First-principles data

r²SCAN+rVV10 run on MnPaRbSe₃ (Cmcm) finished: ΔEf = -1.39 eV per atom
r²SCAN+rVV10 run on Ag₂GeHgSeTe₃ (Cm) finished: conduction-band effective mass along b = 0.094 m0, me* (15° from a*) = 0.14 m0, effective mass of electrons at an angle of 15° to the crystallographic c axis = 0.17 m0